Calculated properties

When interstitial H in amorphous In-Ga-Zn oxide (In:Ga:Zn = 5:1:6) (162-atom sample no. 2) is calculated with r²SCAN + transition-state theory (remark: a learned potential made the glass; not checked against measurements), the proton/deuteron diffusivity ratio (100 °C) is 1.5 and the proton/deuteron diffusivity ratio (200 °C) is 1.5. When an adsorbed Pd monomer on ML 1T-PtSe₂ is calculated with r²SCAN+rVV10 (remark: this method missed its lab check on barriers), the lowest hopping diffusion barrier is 0.194 eV. We ran B2GP-PLYP-D3(BJ)//ωB97X-D3(BJ) on the gas-phase dissociative ionization e⁻ + NiH(iPr-amd) → NiH + iPr-amd⁺ (rearranged) + 2 e⁻ (iPr-amd: N,N'-diisopropylacetamidinato) (remark: not checked against measurements; spin-contaminated) and found that its thermochemical threshold E_th(0 K) is 8.94 eV. We ran LAK on r²SCAN geometries on an O atom (bonded to 2 In and 2 Zn; 3.32 Å from the defect) at an O vacancy (charge +2; the missing O was bonded to 1 In and 2 Zn; nearest metals In at 2.1 Å, Zn at 2.3 Å, Zn at 2.4 Å, Zn at 3.1 Å and Zn at 3.1 Å) in amorphous In-Zn-O with In:Zn = 1:5 (remark: such values missed their lab check; a learned potential made the glass) and found that its nuclear quadrupole coupling constant C_Q of ¹⁷O is -2.02 MHz. When the complex formed by S substituting for C and a C interstitial in 4H-SiC (on the quasi-cubic site of C, net spin 1 μB at charge +3 and 0 μB at charge +2, in a metastable form at charge +2) is calculated with HSE (remark: the pair isn't bound at some charges; such values missed their lab check), the ΔE_rel at q = +3, initial geometry q = +2 is 0.80 eV, the Huang–Rhys S of the final charge state +3 after a vertical transition at the geometry of charge state +2 is 21, the 1D effective phonon energy ħΩ, charge +3, +3/+2 CCD is 35 meV, the ΔE_rel at q = +2, initial geometry q = +3 is 0.68 eV, the Huang–Rhys S of the final charge state +2 after a vertical transition at the geometry of charge state +3 is 13 and the 1D effective phonon energy ħΩ, charge +2, +3/+2 CCD is 50 meV. When the reaction CH3CNCH2* → CH3C* + CH2N* on Al/Cu-terminated θ-CuAl2(101) is calculated with harmonic transition-state theory on RPBE//rev-vdW-DF2, the log10 k_fwd (s⁻¹) at 200 °C is -3.2, the log10 k_fwd (s⁻¹) at 300 °C is -0.4 and the log10 k_fwd (s⁻¹) at 400 °C is 1.7. When Zr on Si's site next to interstitial H in alpha-quartz SiO2 [P3221] (net spin 1 μB at charge 0 and 0 μB at charge -1, in a metastable form at charge 0) is calculated with DD-r²SCAN (remark: one charge is never the lowest (negative U); such values missed their lab check), the ΔE_rel at q = 0, initial geometry q = -1 is 2.34 eV and the ΔE_rel at q = -1, initial geometry q = 0 is 3.24 eV. We ran r²SCAN on the complex formed by N substituting for O and N substituting for O in rock-salt MgO (charge +3, C2v symmetry, local vibrational mode: the highest of 2, mainly a stretch of N-N) (remark: its lab check passed, but had no case like this) and found that its harmonic wavenumber ν̃ is 1836 cm⁻¹ and its harmonic wavenumber ν̃ with both of the defect's nitrogen-14 atoms replaced by nitrogen-15 is 1774 cm⁻¹. When Tc on Hf's site in monoclinic HfO2 [P21/c] (charge -1, spin 1, about C1 symmetry, nucleus: Tc with 6 O at 2.00 to 2.23 Å, part of the defect and with the most spin) is calculated with HSE (remark: transition-metal guests' couplings missed their lab check; the orbital term is left out, and may be large), the A_iso(⁹⁹Tc) is -353 MHz and the technetium-99 anisotropic hyperfine coupling b (A∥ = a + 2b) is 77.1 MHz. When the etch step *ZnCl + HCl(g) → *ZnCl-Cl + H (on 1 O), where Cl is shared with Zn (HCl splitting its H-Cl bond; once the site has reacted with 1 HCl) on adsorbate-free wurtzite-type ZnO(10-10) (1.34 nm² cell) is calculated with r²SCAN+rVV10, the energy of the highest occupied state of the initial slab, referenced to vacuum is -6.03 eV, the LUMO level of the slab before the etch step (E_vac = 0) is -4.78 eV and the Δμ_z per cell (surface with adsorbed products − initial surface, z pointing out of the surface) is -0.18 e Å. We ran rev-vdW-DF2 on a single Ni atom adsorbed on the Cl-passivated Si(100)-2×1 surface with one Cl per dimer atom (remark: the same calculation in r2SCAN+rVV10 missed its lab check on barriers; the adatom is metastable, as it's lower once it enters or rearranges the surface; it may sink or react before it hops; it lies within the top layers, so is no ordinary adatom; the saddle lies beneath the surface) and found that its lowest hopping diffusion barrier is 0.622 eV. We ran binary-encounter-Bethe (BEB) theory on G0W0 levels//ωB97X-D3(BJ) on gaseous SH (name: sulfanyl radical) (remark: not checked against measurements) and found that its total EI cross section (12 eV) is 0.224 Å², its total EI cross section (15 eV) is 0.851 Å², its total EI cross section (20 eV) is 1.94 Å², its total EI cross section (30 eV) is 3.30 Å², its total EI cross section (50 eV) is 4.20 Å² and its total EI cross section (70 eV) is 4.24 Å². When an O atom (bonded to 1 In and 3 Zn; 3.99 Å from the defect) at interstitial H (charge -1; as H on metal; nearest metals Zn at 1.6 Å, In at 1.9 Å, Zn at 2.1 Å, Zn at 2.6 Å and Zn at 3.2 Å) in amorphous In-Zn-O with In:Zn = 1:2 is calculated with HSE06 on r²SCAN geometries (remark: such values missed their lab check; a learned potential made the glass; usually not the lowest form at this charge), the nuclear quadrupole coupling constant C_Q of ¹⁷O is -2.37 MHz. When the reaction CH₃CH₂I* → C₂H₅* + I* on Ru(0001) precovered with 1.3 DMPD per nm² (1.59 nm² cell, dmpd: 2,4-dimethylpentadienyl) is calculated with optB88-vdW//rev-vdW-DF2 (remark: the same calculation in rev-vdW-DF2 missed its lab check on clean surfaces' barriers; further bonds break past the saddle), the activation energy from the adsorbed reactant is 0.18 eV and the reverse E_a relative to isolated adsorbed products is 1.64 eV. We ran HSE06//r²SCAN+rVV10 on a reconstructed, initially clean β-Si₃N₄(0001) slab with 3 Br substituted for each of 1.3 N atoms per nm² (1.50 nm² cell) (remark: a rebuilt layer, which a real surface needn't reach) and found that its ΔV_vac relative to the unmodified surface, referenced to the bulk-like potential in the slab interior is 0.24 eV. When an O atom (bonded to 3 In; 3.82 Å from the defect) at an O vacancy holding one H (charge +1; as H on metal; the missing O was bonded to 1 In and 2 Ga; nearest metals Ga at 1.6 Å, In at 2.1 Å, Ga at 2.1 Å, In at 3.5 Å and Ga at 3.7 Å) in amorphous In-Ga-O with In:Ga = 1:1 is calculated with HSE06 on r²SCAN geometries (remark: such values missed their lab check; a learned potential made the glass), the nuclear quadrupole coupling constant C_Q of ¹⁷O is 5.34 MHz.